heavily manganese-doped 4H-SiC (P6_3mc) with 1.56% silicon-site substitution (7.6×10²⁰ cm⁻³), r2SCAN cell dimensions of the dopant-free crystal, periodic neutral dopants, k site 4-fold coordinated by C, local point group 3m, spin-orbit effects excluded by TASK on r2SCAN geometries (remark: not checked against measurements; another form is close in energy, and other methods may prefer it) => calculated mean energy of the second-lowest majority-spin Mn d level in the gap above the valence band edge 1.45 eV, calculated bottom of the second-lowest majority-spin Mn d level in the gap (above the valence band edge) 1.36 eV, calculated top of the second-lowest majority-spin Mn d level in the gap (above the valence band edge) 1.53 eV, filling of the second-lowest majority-spin Mn d level in the gap 0.0 %, share on Mn of the second-lowest majority-spin Mn d level in the gap 48 %